When substitutional Cu on the Y site (CuY) in C-type Y₂O₃ (charge -2, on the Y site with 6 O at 2.25 to 2.33 Å, atom: Y with 6 O at 2.15 to 2.36 Å, 3.5 Å from the defect) is calculated with HSE06 ΔSCF on r²SCAN geometries (remark: such values missed their lab check, which had only other elements), the core-level Y 3d binding-energy shift (relative to the same site in the perfect crystal) is -0.90 eV and the core-level Y 3d binding-energy shift (relative to the mean over Y's sites in the perfect crystal) is -0.82 eV.